Simulation summary

| compound | case | method | Zr-site substitutional solution enthalpy of Se [eV] | enthalpy of solution of Se substituting for Zr at the solubility limit [eV] | ΔV per Se-for-Zr substitution [Å3] | binding energy E_bind of the Se–vacancy pair (Se on the Zr sublattice) [eV] |
|---|---|---|---|---|---|---|
| α-Zr | isolated Se solute atom | r2SCAN | -1.01 | 2.16 | -10.6 | 0.56 |